According to MACE-MPA-0 (machine-learned potential), hexagonal MgTa2C [P63/mmc, hexagonal] has a compression modulus of 137 GPa.
According to DFT-PBEsol, Pt2Zn5Au [I4/mmm] has a compression modulus of 147 GPa.
According to DFT-PBEsol, tetragonal ScIr2In [P4/mmm, tetragonal] has a compression modulus of 195 GPa.
According to DFT-r2SCAN, Na2InBiIBr5 [P1] has a compression modulus of 16 GPa.
According to DFT-PBEsol, orthorhombic WRh2 [Cmcm, orthorhombic] has a compression modulus of 319 GPa.
At the PET-MAD-S 1.6 (machine-learned potential) level, Zr2HfN [Immm] shows a compression modulus of 109 GPa.
At the PET-OMAD-S (machine-learned potential) level, rhombohedral YGaO3 [R3c, rhombohedral] shows a compression modulus of 137 GPa.
According to MACE-MPA-0 (machine-learned potential), monoclinic Sr2Cu2HfSe5 [C2/m, monoclinic] has a compression modulus of 44 GPa.
At the MACE-MPA-0 (machine-learned potential) level, monoclinic Ta2S5 [C2/m, monoclinic] shows a compression modulus of 32 GPa.
At the DFT-PBEsol level, hexagonal Ti4GaC2As [P-6m2, hexagonal] shows a compression modulus of 162 GPa.
At the DFT-PBEsol level, monoclinic SrPb5S6 [C2/m, monoclinic] shows a compression modulus of 59 GPa.
At the DFT-HSE06 level, tetragonal LaTiIr2Ga [I-4m2, tetragonal] shows a compression modulus of 145 GPa.
At the PET-OMAD-S (machine-learned potential) level, MgCd2BeSSe3 [Pm] shows a compression modulus of 54 GPa.
At the DFT-HSE06 level, rhombohedral VMoC2 [R3m, rhombohedral] shows a compression modulus of 363 GPa.
At the PET-MAD-S 1.6 (machine-learned potential) level, tetragonal Ca2HgNSb [P4/mmm, tetragonal] shows a compression modulus of 63 GPa.
According to DFT-PBEsol, triclinic ordered BaSn0.75Ge0.25O3 [P1, triclinic] has a compression modulus of 48 GPa.
According to DFT-PBEsol, rhombohedral Sc2ZnSiO6 [R3, rhombohedral] has a compression modulus of 117 GPa.
According to DFT-HSE06, Mg2ScNi3 [P4/mmm] has a compression modulus of 98 GPa.
According to DFT-PBEsol, hexagonal TaNiGa [P-6m2, hexagonal] has a compression modulus of 201 GPa.
According to DFT-PBEsol, BaCa5Sr2Ta4O18 [P-6] has a compression modulus of 97 GPa.
According to DFT-PBEsol, rhombohedral ordered Mg0.2Cd0.6Hg0.2Se [R3m, rhombohedral] has a compression modulus of 51 GPa.
At the DFT-PBEsol level, orthorhombic Ba2CaAu [Amm2, orthorhombic] shows a compression modulus of 17 GPa.
At the DFT-PBEsol level, rhombohedral AgPt2Zn2Ga2 [R-3m, rhombohedral] shows a compression modulus of 140 GPa.
At the AFQMC level, cubic cadmium telluride shows a compression modulus of 46 GPa. In experiments on it, the bulk modulus is 42.4 GPa (zincblende).
According to MACE-MPA-0 (machine-learned potential), monoclinic ordered Cd0.25Hg0.5Zn0.25Te0.75S0.25 [Pm, monoclinic] has a compression modulus of 37 GPa.
At the DFT-PBEsol level, cubic cesium lithium sulfate [F-43m, cubic] shows a compression modulus of 41 GPa.
At the DFT-PBEsol level, monoclinic ZrReSn2S8 [C2/m, monoclinic] shows a compression modulus of 34 GPa.
At the PET-OMat-S (machine-learned potential) level, Cu2TlAlS4 [I-42m] shows a compression modulus of 66 GPa.
According to SevenNet-l3i5 (machine-learned potential), rhombohedral La2InFeO6 [R-3, rhombohedral] (remark: not the ground state) has a compression modulus of 113 GPa.
According to PET-MAD-S 1.6 (machine-learned potential), FrCs3I4 [Cmmm] has a compression modulus of 8 GPa.
At the DFT-PBEsol level, HfAuNiCu [Pmmm] shows a compression modulus of 164 GPa.
At the DFT-PBEsol level, rhombohedral Be3Cd2Zn2S7 [R3m, rhombohedral] shows a compression modulus of 76 GPa.